Simulation summary

formula	space group	system	method	result
FeRuTiHf	P4mm, #99	-	r2SCAN meta-GGA	density of states N(E) averaged over approximately EF ± 0.2 eV 0.242 states/eV per atom
Ga3Co4Mn	Pmmm, #47	(100) plane strained biaxially by +2.4%, remaining dimensions unchanged	GGA-PBEsol	density of states N(E) averaged over approximately EF ± 0.2 eV 0.573 states/eV per atom; spin polarization near EF 41.69 %; maximum atom-resolved spin moment 2.928 μ_B; average in-plane stress (tensile positive) 9.236 GPa